Computed values

the gas-phase protolysis NbBr5 + (CH3)3CNH2 → Nb((CH3)3CNH)Br4 + HBr was studied in r²SCAN-D4//ωB97X-D3(BJ) (remark: the same calculation in ωB97M-V missed its lab check on activation energies), where its enthalpy barrier at 298 K with respect to the free reactants on the singlet potential energy surface equals 31.8 kJ/mol.
Within CCSD(T)//ωB97X-D3(BJ), the gas-phase formation of RuH₂F₃ and SiH₃F from RuHF₄ and SiH₄ via ligand exchange (remark: not checked against measurements; its basis overbinds saddles with such heavy atoms, so the barrier is probably too low) is found to have a ΔH_act at 298 K (quartet PES, separated reactants as zero) of 47.5 kJ/mol.
the gas-phase protolysis Ti(N(CH3)2)4 + CH3CH(CH3)OH → Ti(CH3CH(CH3)O)(N(CH3)2)3 + HN(CH3)2 was studied in r²SCAN-D4//ωB97X-D3(BJ) (remark: the same calculation in ωB97M-V missed its lab check on activation energies), where its enthalpy barrier at 298 K with respect to the free reactants on the singlet potential energy surface equals -20.2 kJ/mol.
Within ωB97M-V//ωB97X-D3(BJ), the homogeneous gas-phase protolytic reaction between MoO₂Br₂ and PH₃ producing MoO₂(PH₂)Br and HBr (remark: this method missed its lab check on activation energies) is found to have an enthalpy barrier at 298 K with respect to the free reactants on the singlet potential energy surface of 121.6 kJ/mol.
the gas-phase silylation MoF5 + SiH2Cl2 → Mo(SiHCl2)F4 + HF was studied in ωB97M-V//ωB97X-D3(BJ) (remark: not checked against measurements), where its Δ‡H at 298 K (doublet PES, referenced to separated reactants) equals 149.7 kJ/mol.
Within CCSD(T)//ωB97X-D3(BJ), the homogeneous gas-phase protolytic reaction between WO₂Cl₂ and CH₃CH₂OH producing WO₂(CH₃CH₂O)Cl and HCl (remark: the same calculation in ωB97M-V missed its lab check on activation energies; its basis overbinds saddles with such heavy atoms, so the barrier is probably too low) is found to have an enthalpy barrier at 298 K with respect to the free reactants on the singlet potential energy surface of 9.0 kJ/mol.
the gas-phase ligand exchange NiCl2 + Si(CH3)3(N(CH3)2) → Ni(N(CH3)2)Cl + SiCl(CH3)3 was studied in PBE0-D3(BJ)//ωB97X-D3(BJ) (remark: not checked against measurements), where its activation enthalpy at 298 K relative to the separated reactants on the triplet surface equals 18.9 kJ/mol.
the gas-phase protolysis TaH3Cp2 + HCOOH → TaH3(HCOO)Cp + CpH was studied in r²SCAN-D4//ωB97X-D3(BJ) (remark: the same calculation in ωB97M-V missed its lab check on activation energies; part of the path wasn't followed, so the barrier may be higher), where its enthalpy barrier at 298 K with respect to the free reactants on the singlet potential energy surface equals 125.3 kJ/mol.
the gas-phase protolysis TiF4 + CH3SH → Ti(CH3S)F3 + HF was studied in PW6B95-D3(BJ)//ωB97X-D3(BJ) (remark: the same calculation in ωB97M-V missed its lab check on activation energies; the saddle lies below the separated products), where its enthalpy barrier at 298 K with respect to the free reactants on the singlet potential energy surface equals 72.0 kJ/mol.
Within PBE0-D3(BJ)//ωB97X-D3(BJ), the gas-phase protolysis SiH(N(CH3)2)3 + HCOOH → SiH(N(CH3)2)2(OCHO) + HN(CH3)2 (remark: the same calculation in ωB97M-V missed its lab check on activation energies) is found to have an enthalpy barrier at 298 K with respect to the free reactants on the singlet potential energy surface of -29.3 kJ/mol.
Within PW6B95-D3(BJ)//ωB97X-D3(BJ), the homogeneous gas-phase protolytic reaction between SnCl₄ and CH₃SH producing Sn(CH₃S)Cl₃ and HCl (remark: the same calculation in ωB97M-V missed its lab check on activation energies) is found to have an enthalpy barrier at 298 K with respect to the free reactants on the singlet potential energy surface of 46.6 kJ/mol.
the formation of RuH(CH₂CHCHCH₂)(CH₃O)(CO)₂ from Ru(CH₂CHCHCH₂)(CO)₂ and CH₃OH by gas-phase oxidative addition was studied in ωB97M-V//ωB97X-D3(BJ) (remark: this method missed its lab check on activation energies; part of the path wasn't followed, so the barrier may be higher), where its enthalpy barrier at 298 K with respect to the free reactants on the singlet potential energy surface equals 82.5 kJ/mol.
the gas-phase oxidative addition Ru(Me-amd)2(CO) + Si2H6 → Ru(Me-amd)2(SiH3)2(CO) (Me-amd: N,N'-dimethylacetamidinate) was studied in ωB97M-V//ωB97X-D3(BJ) (remark: this method missed its lab check on activation energies), where its enthalpy barrier at 298 K with respect to the free reactants on the singlet potential energy surface equals -24.1 kJ/mol.
Within r²SCAN-D4//ωB97X-D3(BJ), the gas-phase protolysis MgCp2 + CH3OH → Mg(CH3O)Cp + CpH (remark: the same calculation in ωB97M-V missed its lab check on activation energies; the saddle lies below the separated products) is found to have an enthalpy barrier at 298 K with respect to the free reactants on the singlet potential energy surface of 1.7 kJ/mol.
the gas-phase silylation Co(Me-amd)2 + SiH4 → Co(Me-amd)(SiH3) + HMe-amd (HMe-amd: N,N'-dimethylacetamidine, Me-amd: N,N'-dimethylacetamidinate) was studied in PW6B95-D3(BJ)//ωB97X-D3(BJ) (remark: not checked against measurements; the saddle lies below the separated products), where its ΔH_act at 298 K (quartet PES, separated reactants as zero) equals 83.1 kJ/mol.
Within PBE0-D3(BJ)//ωB97X-D3(BJ), the gas-phase abstraction reaction of IrH(CO)₄ with NH₂ to give Ir(CO)₄ and NH₃ (remark: the same calculation in ωB97M-V missed its lab check on activation energies; strong spin-orbit coupling is left out) is found to have a Δ‡H at 298 K (doublet PES, referenced to separated reactants) of -8.0 kJ/mol.
Within ωB97M-V//ωB97X-D3(BJ) (ωB97X-V for some structures), the gas-phase ligand exchange MoF6 + Ga(CH3)3 → Mo(CH3)F5 + Ga(CH3)2F (remark: not checked against measurements) is found to have an enthalpy barrier at 298 K with respect to the free reactants on the singlet potential energy surface of 31.6 kJ/mol.
the gas-phase formation of GeH₃Cl and SiH₃Cl from GeH₂Cl₂ and SiH₄ via ligand exchange was studied in PW6B95-D3(BJ)//ωB97X-D3(BJ) (remark: not checked against measurements), where its enthalpy barrier at 298 K with respect to the free reactants on the singlet potential energy surface equals 150.9 kJ/mol.
the gas-phase formation of SiBr₃Cl and SiBrCl₃ from SiBr₄ and SiCl₄ via ligand exchange was studied in ωB97M-V//ωB97X-D3(BJ) (remark: not checked against measurements), where its enthalpy barrier at 298 K with respect to the free reactants on the singlet potential energy surface equals 213.7 kJ/mol.
Within PBE0-D3(BJ)//ωB97X-D3(BJ), the gas-phase protolysis NbH3Cp2 + CH3OH → NbH2(CH3O)Cp2 + H2 (remark: the same calculation in ωB97M-V missed its lab check on activation energies) is found to have an enthalpy barrier at 298 K with respect to the free reactants on the singlet potential energy surface of 147.2 kJ/mol.
the homogeneous gas-phase protolytic reaction between Si(OCH₃)(OH)₃ and H₂O producing Si(OH)₄ and CH₃OH was studied in r²SCAN-D4//ωB97X-D3(BJ) (remark: the same calculation in ωB97M-V missed its lab check on activation energies), where its enthalpy barrier at 298 K with respect to the free reactants on the singlet potential energy surface equals 63.0 kJ/mol.
the gas-phase ligand exchange SiHCl3 + Si(CH3)3(N(CH3)2) → SiHCl2N(CH3)2 + SiCl(CH3)3 was studied in PW6B95-D3(BJ)//ωB97X-D3(BJ) (remark: not checked against measurements; part of the path wasn't followed, so the barrier may be higher), where its enthalpy barrier at 298 K with respect to the free reactants on the singlet potential energy surface equals 78.4 kJ/mol.
Within r²SCAN-D4//ωB97X-D3(BJ), the homogeneous gas-phase protolytic reaction between HfCl₃F and HCl producing HfCl₄ and HF (remark: the same calculation in ωB97M-V missed its lab check on activation energies; the saddle lies below the separated products) is found to have an enthalpy barrier at 298 K with respect to the free reactants on the singlet potential energy surface of 9.9 kJ/mol.
Within r²SCAN-D4//ωB97X-D3(BJ), the gas-phase protolysis Ru(dmpd)2 + N2H4 → Ru(NH2NH)(dmpd) + Hdmpd (Hdmpd: 2,4-dimethyl-1,3-pentadiene, dmpd: 2,4-dimethylpentadienyl) (remark: the same calculation in ωB97M-V missed its lab check on activation energies; the saddle lies below the separated products) is found to have an enthalpy barrier at 298 K with respect to the free reactants on the singlet potential energy surface of 23.2 kJ/mol.
Within ωB97M-V//ωB97X-D3(BJ), the gas-phase protolysis MoCl4 + CH3SH → Mo(CH3S)Cl3 + HCl (remark: this method missed its lab check on activation energies) is found to have an activation enthalpy at 298 K relative to the separated reactants on the triplet surface of 25.9 kJ/mol.
the gas-phase abstraction Cu(dmap)2 + OH → Cu(CH₃N(CH₂)CH₂CH(CH₃)O)(dmap) + H₂O (dmap: 1-dimethylamino-2-propoxide) was studied in PW6B95-D3(BJ)//ωB97X-D3(BJ) (remark: the same calculation in ωB97M-V missed its lab check on activation energies; spin-contaminated), where its enthalpy barrier at 298 K with respect to the free reactants on the singlet potential energy surface equals -28.6 kJ/mol.
the homogeneous gas-phase protolytic reaction between B(CH₃)(OCH₃)₂ and CH₃OH producing B(OCH₃)₃ and CH₄ was studied in PW6B95-D3(BJ)//ωB97X-D3(BJ) (remark: the same calculation in ωB97M-V missed its lab check on activation energies), where its enthalpy barrier at 298 K with respect to the free reactants on the singlet potential energy surface equals 140.1 kJ/mol.
the gas-phase silylation TaH3Cp2 + Si2H6 → TaH2(SiH3)Cp2 + SiH4 was studied in r²SCAN-D4//ωB97X-D3(BJ) (remark: not checked against measurements), where its enthalpy barrier at 298 K with respect to the free reactants on the singlet potential energy surface equals 173.5 kJ/mol.
the formation of Pt(SiH₂Cl)(CH₃)₂Cl(CO) from Pt(CH₃)₂(CO) and SiH₂Cl₂ by gas-phase oxidative addition was studied in ωB97M-V//ωB97X-D3(BJ) (remark: this method missed its lab check on activation energies), where its enthalpy barrier at 298 K with respect to the free reactants on the singlet potential energy surface equals -20.7 kJ/mol.
Within ωB97M-V//ωB97X-D3(BJ), InF₃ + SiHCl₃ → In(SiCl₃)F₂ + HF (silylation, gas phase) (remark: not checked against measurements) is found to have an enthalpy barrier at 298 K with respect to the free reactants on the singlet potential energy surface of 85.2 kJ/mol.
Within r²SCAN-D4//ωB97X-D3(BJ), the gas-phase protolysis Ta(NH2)2Br3 + NH3 → Ta(NH2)3Br2 + HBr (remark: the same calculation in ωB97M-V missed its lab check on activation energies; the saddle lies below the separated products) is found to have an enthalpy barrier at 298 K with respect to the free reactants on the singlet potential energy surface of 15.6 kJ/mol.
the gas-phase formation of WH₂(O)₂ and SiH₃Cl from WH(O)₂Cl and SiH₄ via ligand exchange was studied in r²SCAN-D4//ωB97X-D3(BJ) (remark: not checked against measurements), where its enthalpy barrier at 298 K with respect to the free reactants on the singlet potential energy surface equals 96.4 kJ/mol.